DFT results

3C-SiC, B_C defect, net magnetization 1 μB (q = 0), 0 μB (q = -1) by HSE06 (remark: such values missed their lab check) -> full width at half maximum of the emission band at 0 K for electron capture at charge 0 0.45 eV